gas-phase dissociation InMe(OMe) → In(OMe) + CH3 by CCSD(T)//ωB97X-D3(BJ) (remark: not checked against measurements) => bond dissociation energy at 0 K 0.59 eV
the reaction CH3Cl* → CH3* + Cl* on Al/Ni-terminated NiAl(110) by optB88-vdW//rev-vdW-DF2 (remark: not checked against measurements) => reaction energy relative to isolated adsorbed species, without coadsorbate interactions -0.72 eV
HfO2 (space group P21/c), baddeleyite structure, axes a < b < c, β = 100°, in compression along [010], other stresses relaxed by r2SCAN (remark: past the first instability in r2SCAN) => transverse strain ε_[100] under an applied compressive strain of 10% 3.2 %
clean W(110), ordered monolayer of the thiol C8H18S (R-SH → RS* + ½ H2, R = octyl), 4.04 × 10¹⁴ molecules/cm², 2 per cell by optB88-vdW on rev-vdW-DF2 geometries (remark: this kind of calculation missed its lab check; such changes were mostly too negative; noisy by about 0.05 eV) => overlayer-induced change in work function ΔW -2.00 eV
gaseous AlMe2F, name: fluorodimethylaluminium by binary-encounter-Bethe (BEB) theory on Hartree-Fock orbitals with an ωB97M-V threshold (remark: not checked against measurements) => peak total electron-impact ionisation cross-section 9.39 Å², electron energy at the ionization cross section maximum 77 eV
Mg/Si co-substituted wurtzite AlN with cation-site fractions of 8.33% Mg and 8.33% Si, (0001) film, equibiaxial strain -3%, one SQS realization, cell contents Al$_{40}$Mg$_{4}$Si$_{4}$N$_{48}$ by r²SCAN+rVV10 => mass per unit volume 3.401 g/cc, effective polar phonon frequency for E ⊥ c 712 1/cm, c-axis effective polar phonon wavenumber 655 1/cm
a Si dangling bond (backed by three O) with added H near the interface of SiO2 on Si(001) (model 3), 3.6 Å into the amorphous SiO2 from interface 2 by HISS (remark: one site in one model; a lower structure may be missing; the same calculation in HSE06 missed its lab check) => defect passivation energy with chemical potentials set by H$_{2}$ molecules (Fermi energy at Si midgap, negative if exothermic) -2.04 eV
amorphous Al2O3 with 7.2 OH per nm², reaction MoCl5 → MoCl4* + Cl* at a full inhibitor layer of butylsilane (bound by SiH3(nBu) + H* → SiC4H11* + H2; 2.7 per nm²), 1.11 nm² cell by rev-vdW-DF2//r²SCAN+rVV10 (remark: not checked against measurements; an unconfirmed saddle; one patch of a glass that a learned potential made; the slab has a lower form) => apparent barrier (transition state vs. separated reactants) 0.04 eV, energy barrier with respect to the adsorbed state 0.91 eV, transition-state energy difference between the inhibited and uninhibited surfaces (inhibited − uninhibited, each at its best site) 1.45 eV
S vacancy near the a-HfO$_{2}$/monolayer-WS$_{2}$ interface, 1.5 Å into the monolayer WS2 from interface 1, total charge 0, reaction: the S vacancy + H2 → 2 H on its cations by r²SCAN+rVV10 (remark: one path at one site in one model; not checked against measurements) => relative energy of the initial state (zero: separated neutral site and H$_{2}$ gas molecule) 0.14 eV, relative energy of the transition state (zero: separated neutral site and H$_{2}$ gas molecule) 0.76 eV, energy change from the isolated neutral site and gaseous H$_{2}$ to the final state -0.36 eV
clean Rh(111), C atom (bonded to H, C and N, and to Rh of the surface; one of 2 alike) of intact adsorbed pyrrole, adsorbed at a surface density of 1.01 × 10¹⁴ per cm² by r²SCAN on r²SCAN+rVV10 geometries => ground-state Bader charge of C 0.20 e, atoms-in-molecules (AIM) charge on C with the core vacancy present and its charge counted -0.79 e, increase in the adsorbate's Bader electron population with the core hole (an overestimate of the charge transfer) 0.85
gaseous Zr(NEtMe), name: (ethylmethylamido)zirconium by ωB97M-V//ωB97X-D3(BJ) (remark: not checked against measurements; a ground state's spin is unsure) => vertical ionization energy 5.79 eV, adiabatic ionisation energy to the rearranged cation 5.65 eV, VEA 0.28 eV, adiabatic EA 0.44 eV
gas-phase dissociative ionization e⁻ + BCl2(NEtMe) → BCl(NEtMe) + Cl⁺ + 2 e⁻ by PBE0-D3(BJ)//ωB97X-D3(BJ) (remark: not checked against measurements) => thermodynamic energy threshold E$_{thr}$ at 0 K 18.04 eV